First-principles data

antiferroelectric orthorhombic NbNaO₃ (#57) by DFT-r2SCAN → electron mass (along c) 0.38 m_e, electron mass (along b) 0.94 m_e, electron mass (along a) 0.98 m_e
LiBa3Pu2O9 (Cm) by DFT-r2SCAN → electron mass (at 3° from the normal to the ab plane) 12 m_e, electron mass (at 3° from a) 19 m_e, electron mass (along b) 41 m_e
C₉H₇FO (#2) by r2SCAN+rVV10 → electron mass (along [110]) 1.4 m_e, electron mass (at 20° from [1−10]) 25 m_e
MoFeO₄F (#129) by r2SCAN+U → electron mass (in the ab plane) 2.5 m_e
RbNdCr2O8 (P-3m1) by DFT-r2SCAN → electron mass (in the ab plane) 1.6 m_e, electron mass (along c) 7.6 m_e
magnesium indium gallium telluride (MgInGaTe₄) (#82) by r2SCAN+rVV10 → electron mass (in the ab plane) 0.45 m_e, electron mass (along c) 0.81 m_e
C₁₂H₁₂FN₅O₃ (#2) by r2SCAN+rVV10 → electron mass (at 28° from a) 5.1 m_e, electron mass (at 12° from [111]) 20 m_e, electron mass (at 7° from b) 27 m_e
K₂GeSeS₂ (#2) by r2SCAN+rVV10 → electron mass (at 8° from c) 0.75 m_e, electron mass (at 24° from [11−1]) 2.3 m_e, electron mass (at 12° from the normal to the bc plane) 4.2 m_e
C10H12Nd2O14 (P-1) by r2SCAN+rVV10 → electron mass (at 5° from [1−1−1]) 22 m_e, electron mass (at 22° from [111]) 37 m_e
indium gallium sulfide (In₅GaS₇) (#11) by DFT-r2SCAN → electron mass (along b) 0.29 m_e, electron mass (along [10−1]) 0.36 m_e, electron mass (at 26° from the normal to the bc plane) 0.61 m_e
sodium cadmium platinum oxide (Na₂CdPtO₄) (#10) by DFT-r2SCAN → electron mass (along b) 0.82 m_e, electron mass (at 2° from the normal to the ab plane) 0.83 m_e, electron mass (at 2° from a) 1.0 m_e
CuZn2WO6 (P1) by DFT-r2SCAN → electron mass (at 6° from [110]) 3.9 m_e, electron mass (at 6° from [1−10]) 4.2 m_e, electron mass (at 7° from the normal to the ab plane) 30 m_e